Simulation summary

PBEsol on HSE06 geometries gives interstitial H (charge -1; 1.0 Å into the amorphous GeO2 from the interface; nearest its centre are H at 0.0 Å, O at 1.0 Å and Ge at 2.0 Å) in a stack of (001)Ge/GeO$_{2}$ structure (remark: atoms' shifts narrowly missed their lab check; one small model of the interface; includes a wider rearrangement of the stack; atoms move off their sites; the H stays a proton, with its electrons on the stack's own atoms) a defect-induced Ge 2p BE shift in the initial-state approximation (one atom, 3.6 Å from the defect center) of -0.12 eV, a defect-induced Ge 2p BE shift in the initial-state approximation (one atom, 3.7 Å from the defect center) of -0.13 eV, a defect-induced O 1s BE shift in the initial-state approximation (one atom, 4.0 Å from the defect center) of -0.15 eV and a defect-induced Ge 2p BE shift in the initial-state approximation (one atom, 4.0 Å from the defect center) of -0.07 eV.